First-principles data

We ran HSE on Cs6MgGe6Si2 (space group Pa-3) and found that its ΔEf is -0.19 eV atom⁻¹.